DFT results

cubic Y2O3, silicon–nitrogen defect pair (Si_Y–N_O), charge +4, C1 symmetry | RPBE at r²SCAN's lattice | average Si–O bond length over 3 bonds to the defect Si 1.649 Å | average N–O bond length over 2 bonds to the defect N 1.482 Å